Simulation summary

Calculations on Ga3AsSb2 (F222) with r2SCAN+SOC yield a density of states within about 0.4 eV of the Fermi level of 0.362 states/eV per atom. With WC, we obtain for L21 CrCo₂In a density of states within about 0.4 eV of the Fermi level of 1.163 states/eV per atom, a spin polarisation near the Fermi level of 65.12 %, a largest spin moment on one atom of 1.706 μB, a magnetocrystalline anisotropy (positive for an easy axis) of 0.000 meV/atom, a magnetocrystalline anisotropy per volume (positive for an easy axis) of 0.000 MJ/m³ and an orbital moment of the most magnetic element of 0.009 μB. Calculations on RuWCo₂ (Pmm2, orthorhombic) (3/3 SL) with GGA-PBEsol yield a density of states within about 0.4 eV of the Fermi level of 1.029 states/eV per atom, a spin polarisation near the Fermi level of 2.90 % and a largest spin moment on one atom of 0.549 μB. Calculations on RhAl₂Cu₂ (P4/n, tetragonal) (2/2 SL) with BEEF-vdW yield a density of states within about 0.4 eV of the Fermi level of 0.389 states/eV per atom. With DFT-LDA, we obtain for Pt₂NiGa (I4/mmm, tetragonal) a density of states within about 0.4 eV of the Fermi level of 1.067 states/eV per atom, a spin polarisation near the Fermi level of -9.54 % and a largest spin moment on one atom of 0.150 μB. With GGA-PBEsol, we obtain for rutile VO2 (P42/mnm) a density of states within about 0.4 eV of the Fermi level of 0.547 states/eV per atom, a spin polarisation near the Fermi level of 68.09 % and a largest spin moment on one atom of 0.859 μB. Calculations on TiCr2 (Fd-3m) with HSE yield a density of states within about 0.4 eV of the Fermi level of 0.377 states/eV per atom, a shear modulus (Hill average) of 83.58 GPa, a Young's modulus (Hill average) of 223.7 GPa, an elastic constant C11 of 315.4 GPa, an elastic constant C12 of 188.1 GPa and an elastic constant C44 of 100.3 GPa. Calculations on MgZnSi (Pmmn, orthorhombic) (2/2 SL) with WC yield a density of states within about 0.4 eV of the Fermi level of 0.201 states/eV per atom. Calculations on rock-salt indium monoarsenide (Fm3̄m, cubic) with LDA+SOC yield a density of states within about 0.4 eV of the Fermi level of 0.526 states/eV per atom. Calculations on AgAuC₂O₆ (R32, rhombohedral) (2/2 SL) with MS-B86bl yield a density of states within about 0.4 eV of the Fermi level of 0.494 states/eV per atom. Calculations on CdHgSe₂ (R3̄m, rhombohedral) with HSE12s+SOC yield a density of states within about 0.4 eV of the Fermi level of 0.304 states/eV per atom. With r²SCAN, we obtain for TaCoMo (P4̄m2, tetragonal) (2/2 SL) a density of states within about 0.4 eV of the Fermi level of 1.076 states/eV per atom, a shear modulus (Hill average) of 69.85 GPa, a Young's modulus (Hill average) of 191.6 GPa, a Poisson's ratio (Hill average) of 0.372, a longitudinal speed of sound in a polycrystal of 5.202 km/s and a transverse speed of sound in a polycrystal of 2.351 km/s. With r²SCAN, we obtain for ZrTiMo₂Mg₂C₂ (P3m1, trigonal) (1/1 SL) a density of states within about 0.4 eV of the Fermi level of 0.659 states/eV per atom. With SCAN, we obtain for Y4CdPdAg2 (P4/mmm) (1 + 1 superlattice) a density of states within about 0.4 eV of the Fermi level of 0.621 states/eV per atom. Calculations on Cu₂TlInSe₄ (I4̄, tetragonal) (1/1 SL) with DFT-LDA yield a density of states within about 0.4 eV of the Fermi level of 0.171 states/eV per atom. With r²SCAN, we obtain for A15 Cr₃Pt (Pm3̄n, cubic) a density of states within about 0.4 eV of the Fermi level of 1.288 states/eV per atom. Calculations on elemental tantalum (Ta) (Im3̄m, cubic) with GGA-PBEsol yield a density of states within about 0.4 eV of the Fermi level of 1.329 states/eV per atom. Calculations on CsCl-type ScPd with DFT-LDA yield a density of states within about 0.4 eV of the Fermi level of 0.730 states/eV per atom. With HSE, we obtain for Sc₂IrCo (Fm3̄m, cubic) a density of states within about 0.4 eV of the Fermi level of 0.361 states/eV per atom, a spin polarisation near the Fermi level of -13.34 % and a largest spin moment on one atom of 1.597 μB. With r²SCAN, we obtain for NbVReMoB4 (Cm) (1 + 1 superlattice) a density of states within about 0.4 eV of the Fermi level of 0.418 states/eV per atom. With SCAN, we obtain for LaCoGe₂Si (I4mm, tetragonal) a density of states within about 0.4 eV of the Fermi level of 0.361 states/eV per atom. Calculations on Hf₄InGaC₂ (R3̄m, rhombohedral) (1/1 SL) with r²SCAN yield a density of states within about 0.4 eV of the Fermi level of 0.262 states/eV per atom. Calculations on tungsten diboride (WB₂) (R3̄m, rhombohedral) with PBEsol+SOC yield a density of states within about 0.4 eV of the Fermi level of 0.157 states/eV per atom. With BEEF-vdW, we obtain for Nb₃TaTiMo₂ (R3̄m, rhombohedral) (2/2 SL) a density of states within about 0.4 eV of the Fermi level of 1.131 states/eV per atom.